Simulation summary

## polar orthorhombic (Pca21) Hf0.5Zr0.5O2 with La on 12.5% of the cation sites and F on 6.25% of the anion sites, stress-free, one quasi-random Hf14Zr14La4O60F4 cell, single domain, axis 1 the long one and 3 along the polarization as counted from fluorite
DFT (PBEsol) results
remark: not checked against measurements
piezoelectric constant d33: -2.0 pm/V
piezoelectric constant d31: -3.8 pm/V
piezoelectric constant d32: -1.1 pm/V
piezoelectric constant d15: -2.7 pm/V
piezoelectric constant d24: 8.8 pm/V
piezoelectric constant d33,f of a clamped film (along c): -3.62 pm/V

## polar orthorhombic (Pca21) Hf0.5Zr0.5O2 with Sc on 6.25% of the cation sites and Cl on 3.12% of the anion sites, stress-free, one quasi-random Hf15Zr15Sc2O62Cl2 cell, single domain, axis 1 the long one and 3 along the polarization as counted from fluorite
DFT-LDA results
remark: not checked against measurements
piezoelectric constant d33: -3.6 pm/V
piezoelectric constant d31: -1.2 pm/V
piezoelectric constant d32: -2.4 pm/V
piezoelectric constant d15: -2.3 pm/V
piezoelectric constant d24: 7.7 pm/V
piezoelectric constant d33,f of a clamped film (along c): -4.85 pm/V